orthorhombic ZrTiN2O [#42]
functional: SCAN+rVV10
ΔH_mix relative to Zr2N2O (I4/mmm) and Ti2N2O (I4/mmm): 29.93 meV per atom